- Cl atom loss from gas-phase AlCl2(NCO)⁻ to give AlCl(NCO)⁻: ωB97M-V//ωB97X-D3(BJ) (remark: not checked against measurements) energy of dissociation at 0 K 3.92 eV
- P42/nmc tetragonal HfO2, Sc on 6.25% of cation sites, compensating O vacancies on 1.56% of O sites, clamped to the polar phase's (111) plane at +1% biaxial strain, in its own lowest orientation, one quasi-random Hf30Sc2O63 cell: DFT-LDA (remark: the same calculation in r2SCAN+rVV10 missed its lab check; the tetragonal cell is distorted, and is tetragonal only on average) mean static k value at fixed strain 30.0, static κ normal to the film at fixed strain, fourfold axis about 55° off the film normal 28.8, lowest eigenvalue of the clamped static dielectric tensor 20.8, middle principal static relative permittivity at fixed strain 33.1, largest eigenvalue of the static dielectric tensor at fixed strain 36.2
- TiO2 in the rutile structure with Te occupying 1 of the Ti sites in 8 formula units, stress-free, space group C2/m, the ideal rutile cell's axes a ≤ b, single domain at 0 K and fixed strain: DFT-LDA (remark: the same calculation in r2SCAN+rVV10 missed its lab check; functionals disagree on whether it's polar; the gap is narrow, which makes responses unsure; undoped rutile TiO2 comes out much too soft) effective dielectric constant along the c axis over a ±1 MV/cm field range 294, induced dipole moment per unit volume along c in a 1 MV/cm field 25.96 μC/cm², energy stored per unit volume in a 1 MV/cm field parallel to c 12.01 J/cm³
- silanol-terminated SiO2 (α-cristobalite, (101) face) with 4.9 single ≡Si–OH sites per nm², Sn atom (in C4H13N2OSn; bonded to O and 2 N, and to O of the surface) of the adsorbed product of the step O-Sn(NMe2)3* + H2O → O-Sn(NMe2)2(OH)* + HNMe2 (earlier: Sn(NMe2)4 binds at O-H and loses NMe2 as HNMe2), coverage 0.61 per nm²: r2SCAN+rVV10 (remark: the product may have lower forms) length of the Sn–O bond 1.98 Å, shortest Sn–N bond 2.01 Å, maximum bond distance r_max(Sn–N) 2.04 Å, interatomic distance of the Sn-O bond (adsorbate to substrate) 1.95 Å, height above the topmost non-hydrogen atom of the adsorbate-free surface 1.4 Å